Calculations on Mg<sub>12</sub>ZnIn<sub>3</sub> (space group P4/mmm) with r2SCAN yield a distance between nearest magnesium atoms of 3.03 Å, a first-neighbor distance r(Mg–Zn) of 3.03 Å and a first-neighbor distance r(Mg–In) of 3.14 Å.
Calculations on TlZnPuS<sub>3</sub> (space group Cmcm) with r2SCAN+rVV10 yield an electron effective mass along the c axis of 2.1 mₑ, a m<sub>e</sub>*[100] of 4.4 mₑ and an electron effective mass along the b axis of 29 mₑ.